- Eu₂PI(112̄0) slab (R3̄m, rhombohedral), film thickness 4.3 Å: r²SCAN ionization potential 2.5 eV
- GaSF (Pnnm, orthorhombic), free-standing 2D crystal, layer count 3: HSE06+D3 ionization potential 9.4 eV
- InAl₂PSb₂(112̄0) slab (P3m1, trigonal), film thickness 6.4 Å: r²SCAN ionization potential 5.2 eV
- ordered Ga₀.₄Al₀.₆As₀.₆Sb₀.₄(100) slab (Imm2, orthorhombic), film thickness 8.3 Å: MS-B86bl ionization potential 4.8 eV
- Ga₂AlNAs₂(010) slab (Cm, monoclinic), film thickness 3.7 Å: HSE ionization potential 6.1 eV
- Sn₃S₄Se₂ (C2/m, monoclinic), free-standing 2D crystal, layer count 2: HSE06@PBE ionization potential 6.6 eV
- ordered Cd₀.₅Hg₀.₅Te, film with its surfaces parallel to the (001) planes, thickness ≈ 12 Å, indices referred to the ordered cell, S substituted for the outermost Te: GGA-PBEsol ionization potential 5.0 eV
- KNa2P (Pmmn), (100) surface, 19.6 Å film: HSE ionization potential 3.5 eV